Calculated properties

With rev-vdW-DF2, we obtain for the reaction MoO2Cl2* → MoO2Cl* + Cl* on Mo(321) precovered with 12.6 NH per nm² (1.11 nm² cell) (remark: the saddle has no imaginary mode on a rigid slab) a Mo–Cl distance in the transition state, breaking bond of 3.50 angstrom, a net Bader charge of the adsorbate at the transition state of -1.29 e and a ZPE difference between transition state and initial state of 0.00 eV.

With rev-vdW-DF2, we obtain for the surface reaction MoOCl4_ad → MoOCl3_ad + Cl_ad on Si-terminated MoSi2(112) (tetragonal phase) in the presence of 5.6 coadsorbed I per nm² (in-plane cell area 1.24 nm²) (remark: the surface itself rearranges; the layer rearranges into a higher form than its reference, and a lower one may exist; the search may have missed a lower arrangement of the layer) a Mo–Cl distance in the transition state, breaking bond of 3.88 angstrom, an imaginary frequency of the transition state (magnitude, rigid slab) of 34 cm⁻¹, a net Bader charge of the adsorbate at the transition state of -1.61 e and a ZPE difference between transition state and initial state of -0.02 eV.